Calculated properties

compound, space group, case, theory, remark, density of states within about 0.4 eV of the Fermi energy [states/eV per atom]
niobium tungsten molybdenum selenide NbWMo2Se8, P-6m2, "arsenic substitutional on selenium (As(Se)) (site 4 of 4), 1 in 24", GFN1-xTB (tight binding), doubtful: it relaxed to a cell whose proportions differ from the given one's by over 8%, 0.498